Computed values

crystal  symmetry  case  method  remark  result
Na2Se2  P6_3/mmc, hexagonal  (10-10) surface plane, terminated by Na (out of NaSe2), with 2 Se (out of NaSe2) and 2 Na beneath, from the bulk band edges  r2SCAN+rVV10  -  electron affinity 2.64 eV
Bi3In5S12  C2/m, monoclinic  Bi-on-In antisite defect (Bi_In), 2c site (0, 0, 0.5), most favorable growth conditions for this defect  r2SCAN with HSE06 band edges  further charges may be stable  formation energy with Fermi level at valence band top (charge 0) 0.25 eV
Pd0.733Zn0.267Cu  Pm-3m, cubic  disordered solid solution  r2SCAN  The cell didn't keep the structure that is given, since its atoms lie 0.32 Å (rms) from their sites and it was strained by 10%, so its values are those of a distorted form  volume 13.0 Å³/atom
MgMo2O5  Cmcm  (001) surface, ending in O over Mo  r2SCAN+U  -  surface energy 1.01 J/m2
MgHg2S3  Imm2  Hg vacancy, in the growth that favours it most  r2SCAN+rVV10 with HSE06 band edges  further charges may be stable  formation energy with Fermi level in mid gap 2.01 eV
kermesite (Sb2OS2)  P-1, triclinic  (10-1) surface plane, S-terminated, with S and 2 Sb beneath, from the bulk band edges  r2SCAN+rVV10  -  electron affinity 3.89 eV
VSiF6  R-3  neutral F vacancy, F-rich  r2SCAN+U  -  formation energy 6.53 eV
Th2Au  I4/mcm, tetragonal  (110) surface plane, terminated by a half-occupied layer of Th, with Th beneath  r2SCAN  -  outer atoms move out from slab middle (Th) -0.35 Å
Pr4Ga2O9  P2_1/c, monoclinic  Ga vacancy (V_Ga), at (0.28, 0.69, 0.87) on a 4e lattice site  r2SCAN with HSE06 band edges  further charges may be stable  unpaired electrons (charge +1) 0.00; unpaired electrons (charge 0) 1; unpaired electrons (charge -3) 0.00
Al2TeSe2  I4_1md, tetragonal  Se self-interstitial (Se_i)  r2SCAN+rVV10 with HSE06 band edges  -  unpaired electrons (charge +2) 0.00; unpaired electrons (charge +1) 1; unpaired electrons (charge 0) 0.00; unpaired electrons (charge -1) 1; unpaired electrons (charge -2) 0.00
BaSbO2Cl  Cmcm  Sn on Sb's site  DD-RSH-CAM  -  transition level above valence band (+1/0) 1.63 eV; transition level below conduction band (+1/0) 3.45 eV; transition level above valence band (0/-1) 2.19 eV; transition level below conduction band (0/-1) 2.88 eV
AlVO4  C2/m  Cl on O's site, site 4i at 0.14 0 0.01, in the growth that favours it most  r2SCAN with HSE06 band edges  further charges may be stable  formation energy with Fermi level in mid gap 1.34 eV
alpha-quartz SiO2  P3221  Zr on Si's site next to a vacancy of O  r2SCAN  -  transition level above valence band (0/-1) 5.85 eV
CaNi5  P6/mmm, hexagonal  (10-11) surface plane, terminated by a half-occupied layer of Ni, with Ni and CaNi2 beneath  r2SCAN  -  moment within spheres of topmost atoms (Ni) 0.81 μB
ZnWO4  P2_1/c, monoclinic  (11-1) surface plane, terminated by 2 O, with O beneath  r2SCAN  -  computed gap at face 1.09 eV
ZnInGaO4  Cmcm, orthorhombic  Mg incorporated on the In sublattice (Mg_In)  r2SCAN with HSE06 band edges  further charges may be stable  emission width at 300 K (electron capture at charge 0) 0.61 eV
sinoite (Si2N2O)  -  Al incorporated on the Si sublattice complexed with Al incorporated on the Si sublattice (Al_Si–Al_Si)  r2SCAN  -  transition level above valence band (0/-1) 0.33 eV; transition level above valence band (-1/-2) 1.41 eV
Cd2Sn2AsP3  C2, monoclinic  -  r2SCAN+rVV10 with HSE06 band edges  -  p type limit above valence band 0.09 eV; n type limit below conduction band -0.38 eV
Cs2NaErCl6  Fm-3m  O on Cl's site, in the growth that favours it most  r2SCAN+rVV10 with HSE06 band edges  -  formation energy with Fermi level at valence band top (charge +2) 0.77 eV; formation energy with Fermi level at valence band top (charge +1) 0.57 eV; formation energy with Fermi level at valence band top (charge 0) 2.28 eV; formation energy with Fermi level at valence band top (charge -1) 4.66 eV
Ga4GeSb2Te  I-42m, tetragonal  Mg incorporated on the Ga sublattice (Mg_Ga), in the growth limit that most favours this defect  r2SCAN+rVV10 with HSE06 band edges  -  formation energy with Fermi level in mid gap 1.11 eV
Li3P7  P212121  P vacancy, site 4a at 0.03 0.94 0.57  DD-RSH-CAM  further charges may be stable  transition level above valence band (-1/-2) 1.69 eV; transition level below conduction band (-1/-2) 1.19 eV; transition level above valence band (-2/-3) 2.30 eV; transition level below conduction band (-2/-3) 0.58 eV
TlAg2RhCl8  P2/m, monoclinic  -  r2SCAN+rVV10  -  energy above hull 30 meV/atom; cohesive energy 2.92 eV/atom; density 4.77 g/cm³; formation energy with spin-orbit coupling -0.825 eV/atom
Ba2SnS3F2  Pnma, orthorhombic  (111) surface plane, terminated by a half-occupied layer of S, with a half-occupied layer of S, a half-occupied layer of Sn, a half-occupied layer of S and Sn beneath, from the bulk band edges  HSE06  -  electron affinity 3.16 eV
rocksalt SnAs  -  (110) surface plane, SnAs-terminated, with SnAs beneath  r2SCAN  -  surface energy 0.51 J/m2